DFT results

Formula & System & Theory & Remark & Result \\
\hline
PF* → F* + P* on Al/Ru-terminated RuAl(110) & - & rev-vdW-DF2 & not checked against measurements & surface reaction energy ΔE, each adsorbate in its own cell -0.56 eV \\
tetragonal (P4mm) BaTiO$_3$(001) sandwiched between short-circuited Al(001) electrodes & 16 cation planes thick, ending in TiO2 below and BaO above, fcc Al strained to fit the film, started as one domain, polarized away from the top interface & r2SCAN+rVV10 & not checked against measurements; an electrode reconstructed; carriers spilled into the film in r2SCAN+rVV10, so barriers and fields reflect a pinned band edge, not the interface & normal component of the electric field within the film (negative if directed against the polarisation) 1.0 MV/cm \\
a free-standing (101) film of 4 cation layers cut from polar orthorhombic (Pca21) ZrO2 & polar axis c, with 1 × (OH⁻ added on the positive face and H⁺ added on the negative face) per 37 Å² cell & one-shot HSE06 on r2SCAN+rVV10 orbitals and geometries & not checked against measurements; the bare film is only metastable & reaction energy relative to the bare film per pair of charges added to the surfaces, with uptake of H$_2$O (negative if favorable) -2.283 eV \\
antipolar Pbca phase of Hf$_{0.25}$Zr$_{0.75}$O$_2$ with Sr substituted on 6.25% of the cation sites and 3.12% of the O sites vacant for charge compensation & fully relaxed, single Zr$_{23}$Hf$_7$Sr$_2$O$_{62}$ SQS & DFT (LDA) & not checked against measurements & smallest of the three pseudocubic lattice parameters 4.978 Å; second-longest pseudocubic lattice parameter 5.073 Å; longest pseudocubic lattice parameter 5.229 Å \\